hybrid DFT (HSE06) gives monoclinic ordered Sn0.5Ge0.5S0.25Se0.75 in Pm, no. 6 (+1% isotropic strain within the (001) plane) a theoretical minimum direct band gap of 1.539 eV.
DFT-PBEsol gives trigonal Cd5HgTe6 in P3m1, no. 156 (remark: without LO-TO splitting) a highest optical phonon frequency at Γ of 159 1/cm.
DFT (LDA) predicts that CdSiP2 chalcopyrite has a mean atomic volume of 20.4 A^3/atom.
DFT (r2SCAN) predicts that tetragonal K2HgF5 in P4/mmm, no. 123 (remark: without LO-TO splitting) has a highest optical phonon frequency at Γ of 477 1/cm.
PET-OMat-S (machine-learned potential) predicts that tetragonal SrAg2PbS4 in I-42m, no. 121 has an E_f of -0.60 eV atom⁻¹.
DFT (LDA) gives orthorhombic Sr2MgAs2 in Cmc2_1, no. 36 (remark: doubtful: it includes the strain energy of another functional's geometry) an E_f of -1.10 eV atom⁻¹.
hybrid DFT (HSE06) gives tetragonal SrPtSn2Si in I4mm, no. 107 a DOS within ~0.2 eV of EF of 0.215 states/eV per atom, a GH of 40.03 GPa, a Young's modulus E in the Hill approximation of 102.8 GPa, a second-order elastic constant C11 of 127.7 GPa, a second-order elastic constant C12 of 46.04 GPa and a second-order elastic constant C13 of 59.12 GPa.
DFT (LDA) predicts that monoclinic ordered In0.5Ga0.5BiS in Cm, no. 8 has a mean atomic volume of 26.9 A^3/atom.
DFT (r2SCAN) predicts that monoclinic Zn2Sb2O7 in C2/c, no. 15 (remark: doubtful: two programs disagree under PBEsol) has a theoretical band gap of 2.15 eV.
hybrid DFT (HSE06) predicts that tetragonal CaRhAl5 in P4/mmm, no. 123 has a lowest zone-centre optic mode frequency (negative when imaginary) of 145.8 1/cm.
DFT-PBEsol gives tetragonal RhAg3Zn4 in P4/mmm, no. 123 a mean atomic volume of 14.6 A^3/atom.
hybrid DFT (HSE06) predicts that hexagonal Fe3PbSi2 in P-6m2, no. 187 has a total magnetic moment per atom of 1.34 μB/atom.